First-principles data

ordered Hf0.5Ti0.5Te in P-62m, #189 was studied in r2SCAN-L (remark: doubtful: it includes the strain energy of another functional's geometry), where its excess enthalpy over a mechanical mixture of P-6m2 TiTe and P-6m2 HfTe equals 12.41 meV/atom.